Q: What does hybrid DFT (HSE06) give for the (110) surface of Ca3Mg2Ag in P4/mmm (7.9 Å film) (remark: doubtful: it includes the strain energy of another functional's geometry)?
A: The surface energy γ is 0.59 J m⁻².

Q: What does DFT (PBEsol) give for the (100) surface of CsAc2F7 in Cmmm (7.8 Å film)?
A: The ionization potential is 7.35 eV.

Task: estimate the DFT (r2SCAN) result for the palladium tin selenide PdSnSe2 in R-3m.
Answer: volume 21.3 Å^3/atom

Task: estimate the DFT (PBEsol) result for a Cu_Ag center in intermetallic Mg13Ag2 in P-1 (1 out of 6).
Answer: energy of substitution 0.49 eV

Task: estimate the DFT (r2SCAN) result for a Zr_Al^{0} center in zirconium aluminum antimonide Zr5AlSb3 in P6_3/mcm (pure-element reservoirs, 36-atom supercell).
Answer: defect formation enthalpy ΔHf 2.58 eV

Task: estimate the DFT (PBEsol) result for a Ru_W center in intermetallic WAl5 in P6_322 (1 out of 6).
Answer: electronic DOS in a window of about ±0.4 eV centered on the Fermi energy 0.227 states/eV per atom

Q: What does DFT (PBEsol) give for the (110) intermetallic Lu5Ir2 surface in C2/c (t_film = 11.6 Å)?
A: The electronic DOS in a window of about ±0.2 eV centered on the Fermi energy is 0.834 states/eV per atom.

Task: estimate the optB88-vdW result for the copper silver tin antimonide CuAg5Sn2Sb2 in Pm (remark: doubtful: it includes the strain energy of another functional's geometry).
Answer: energy of mixing ΔE_mix (reference states: Ag3SnSb and Cu3SnSb, both in space group P21/m) 3.072 meV per atom

Task: estimate the HISS result for a S_O center (6-fold site) in actinium oxide Ac2O3 in P-3m1 (1 out of 27).
Answer: calculated maximum gap around the Fermi energy 5.542 eV and calculated E_LUMO − E_HOMO 5.542 eV

Task: estimate the SCAN+rVV10 result for a V_Mg^{0} center (next to 1 In, 7 Mg and 5 Zn) in intermetallic Mg3ZnIn in C2/m (30-atom simulation cell).
Answer: electronic DOS in a window of about ±0.4 eV centered on the Fermi energy 0.355 states/eV per atom

Q: What does PBEsol+DMFT give for a V_Ge^{0} center in MoW3Ge2Si6 in C2/m (36-atom simulation cell)?
A: The max. long-lived d moment (PM state) is 0.085 μB and the maximum equal-time d-shell moment is 1.684 μB.

Task: estimate the PET-MAD-S 1.6 (machine-learned potential) result for the scandium indium nitride Sc6In2N in Fm-3m.
Answer: E_f -0.86 eV per atom

Q: What does DFT-LDA give for a Sr_Y center in thortveitite-type Y2Si2O7 (1 out of 6)?
A: The total magnetic moment per cell is 0.961 μB and the largest atomic spin magnetic moment is 0.165 μB.

Q: What does DFT (PBEsol) give for intermetallic MnCuGa in P6_3/mmc?
A: The bulk modulus B is 133 GPa.

Q: What does hybrid DFT (HSE06) give for the zinc zirconium tin oxide Zn2ZrSn3O10 in Cm (remark: doubtful)?
A: The directionally averaged hole effective mass (harmonic mean) is 1.490 m_e.

Task: estimate the DFT (r2SCAN) result for Ga substituting for Pt in PtCu3 in P63/mmc (25% Ga).
Answer: lattice parameter a 5.194 Å, unit-cell edge length c 4.257 Å, average distance from the impurity site to the 12 nearest atoms 2.597 Å and change in cell volume per atom -0.548 %

Task: estimate the hybrid DFT (HSE06) result for HgSbTeI in Cm.
Answer: closest atom–atom distance 2.718 Å

Task: estimate the hybrid DFT (HSE06) result for intermetallic LaAuCu4 in F-43m.
Answer: electronic DOS in a window of about ±0.4 eV centered on the Fermi energy 0.369 states/eV per atom

Task: estimate the hybrid DFT (HSE06) result for intermetallic NiAg7Al8 in Pm-3m (remark: doubtful: the cell and its end members may not have kept one structure).
Answer: energy of mixing ΔE_mix (reference states: NiAl and AgAl, both in space group Pm-3m) 8.154 meV per atom

Task: estimate the r²SCAN+SOC result for the (110) HgGeSb2 surface in I-42d (t_film = 4.5 Å).
Answer: conduction band minimum below the vacuum level 4.45 eV

Task: estimate the DFT (r2SCAN) result for the (001) facet of vanadium nickel germanide VNiGe in P2_1/m (t_film = 20.1 Å).
Answer: calculated band-gap energy 0.00 eV

Q: What does PET-OMat-S+D3(BJ) (machine-learned potential) give for an atomically thin sheet of HgHI in P1 (thickness 1 layer)?
A: The cleavage energy Ecl is 0.13 J m⁻².

Task: estimate the r²SCAN+rVV10 result for an atomically thin sheet of Bi2S2Te in R-3m (thickness 1 layer).
Answer: cleavage energy Ecl 0.29 J m⁻²

Task: estimate the PET-OMat-S (machine-learned potential) result for a V_Sc^{0} center in intermetallic Sc2TiPt9 in P4/mmm (pure-element reservoirs, 24-atom supercell).
Answer: defect formation enthalpy ΔHf 4.98 eV